Calculated properties

HISS gives C on O's site with added H near the interface of amorphous SiO2 on β-Ga2O3(-201) (3.2 Å into the β-Ga2O3 from interface 1) (remark: one site in one model; the passivant doesn't stay bonded at the defect; its depth differs with its charge; not checked against measurements) a binding energy of H relative to a free H atom (positive if bound), charge state -1 before and after binding of 4.08 eV and a binding energy (positive if bound) relative to a free H atom (Fermi level at the CBM of β-Ga2O3) of 1.60 eV.
HISS predicts that the V_Ga-H complex near the interface of Al₂O₃ on GaN(0001) (3.4 Å into the GaN from interface 1, the Ga face, (0001), of GaN against Al2O3) (remark: one site in one model; not checked against measurements) has a binding energy of H relative to a free H atom (positive if bound), charge state 0 before and after binding of 4.93 eV, a binding energy of H relative to a free H atom (positive if bound), charge state -1 before and after binding of 5.18 eV, a binding energy of H relative to a free H atom (positive if bound), charge state -2 before and after binding of 5.11 eV and a binding energy relative to an isolated H atom with the Fermi level at the conduction band minimum of GaN (positive = bound) of 3.12 eV.